Simulation summary

Crystal, System, Theory, Remark, Core-level O 1s binding-energy shift (relative to its element's mean in the defect-free film) [eV]
a-InGaZnO4, "O atom (neighbours Ga at 2.00 Å (which has 4 O), Zn at 2.08 Å (4 O), In at 2.09 Å (4 O), Zn at 2.14 Å (4 O); 3.72 Å from the defect) at interstitial H (charge -1; as H on metal; nearest metals Zn at 1.6 Å, Ga at 1.9 Å, Zn at 2.7 Å, Zn at 3.0 Å and Zn at 3.6 Å)", HSE06 ΔSCF on r²SCAN geometries, "not checked against measurements; a learned potential made the glass; usually not the lowest form at this charge; without the cell's charged background, about 0.2 eV higher per unit of positive charge", 0.39